Computed values

monoclinic Al₂Hg₂Li₄S₉Si in C2
functional: HSE06 hybrid DFT
calculated bandgap: 3.0 eV